Simulation summary

compound  space group  functional  remark  result
Mo2C in contact with CdS(000-1)  -  r2SCAN meta-GGA  -  interface energy per unit area 1.31 J/m^2
tetragonal GeO2(100) on a RuSe2(100) substrate, fit 2  -  r2SCAN+rVV10 with HSE06 band edges  -  VBO (GeO2 relative to RuSe2) -2.59 eV; CBO (GeO2 relative to RuSe2) -0.0683 eV
Ba2ZnSb2(110) on a CuAlSe2(101) substrate  -  r2SCAN+rVV10 with HSE06 band edges  -  VBO (Ba2ZnSb2 relative to CuAlSe2) 1.88 eV; CBO (Ba2ZnSb2 relative to CuAlSe2) 0.187 eV
Y2C(0001) on a KTbS2(10-14) substrate  -  r2SCAN+rVV10  this method failed a lab check: work of separation  work per unit area to separate the interface into two free surfaces 0.833 J/m^2
Cu2GeTe3(010) on a MgAu(100) substrate  -  r2SCAN+rVV10  -  work per unit area to separate the interface into two free surfaces 1.08 J/m^2; shortest film–substrate distance 2.67 Å; ΔΦ (Cu2GeTe3 relative to MgAu) 1.27 eV
VIr3(111) on a Cu(111) substrate, fit 2  -  r2SCAN+rVV10  -  work per unit area to separate the interface into two free surfaces 3.93 J/m^2; shortest film–substrate distance 2.46 Å; ΔΦ (VIr3 relative to Cu) 0.613 eV
HfZn5  No. 65  r2SCAN meta-GGA  -  net magnetization 0.00 μB/atom
Ge/Si1−xGex (x = 0.53125) heterostructure on Si0.5Ge0.5(001)  -  HSE06 + SOC  -  CBO (Si0.46875Ge0.53125 relative to Ge) -0.204 eV; VBO (Ge relative to Si0.46875Ge0.53125) 0.488 eV; computed bandgap of Ge 0.681 eV; computed bandgap of Si0.46875Ge0.53125 0.965 eV
Y2O3(110) on a CaMg2Sb2(10-11) substrate  -  r2SCAN+rVV10  -  work per unit area to separate the interface into two free surfaces 1.28 J/m^2; shortest film–substrate distance 1.94 Å; interfacial dipole -1.73 eV
Ti2InN(0001) on a Si3Ge(112) [diamond structure (110)] substrate  -  r2SCAN+rVV10  this method failed a lab check: work of separation  work per unit area to separate the interface into two free surfaces 3.88 J/m^2
BAs(110) on a LaLuO3(001) substrate, fit 2  -  r2SCAN+rVV10  -  work per unit area to separate the interface into two free surfaces 1.91 J/m^2; shortest film–substrate distance 1.44 Å; interfacial dipole 2.92 eV
Rh(100) on a Ni2In3(10-10) substrate  -  r2SCAN+rVV10  -  work per unit area to separate the interface into two free surfaces 3.77 J/m^2; shortest film–substrate distance 2.52 Å; ΔΦ (Rh relative to Ni2In3) 0.886 eV